Simulation summary

According to r²SCAN, Ga3 Pt1 Y1 [I4mm] has a bulk elastic modulus of 105 GPa. At the r2SCAN+U level, Ba3 Mn1 Mo2 O9 [C2] shows a bulk elastic modulus of 132 GPa. At the r²SCAN level, Al3 Ge2 Pd1 Sc3 [P-62m] shows a bulk elastic modulus of 109 GPa. At the r²SCAN level, Al1 Cu1 Hf1 Pd1 [F-43m] shows a bulk elastic modulus of 160 GPa. At the r²SCAN level, ordered Zr0.5Ti1.5Ru [P4/mmm] shows a bulk elastic modulus of 160 GPa. At the r²SCAN level, CoAu3Zn4 [P4/mmm] shows a bulk elastic modulus of 135 GPa. At the r²SCAN level, Ir4 P3 Sr1 [P4/mmm] shows a bulk elastic modulus of 141 GPa. At the r²SCAN level, Ba1 Cu1 Ir2 [R3m] shows a bulk elastic modulus of 96 GPa. At the r2SCAN+rVV10 level, Ba1 Cu1 La1 S1 Se2 [Cmcm] shows a bulk elastic modulus of 52 GPa. According to r2SCAN+rVV10, C12H12BiI3N2 [P-1] has a bulk elastic modulus of 12 GPa. At the r²SCAN level, NbNi3Se4 [P-43m] shows a bulk elastic modulus of 44 GPa. At the r²SCAN level, Ag1 O9 P3 Sr1 [P-1] shows a bulk elastic modulus of 59 GPa.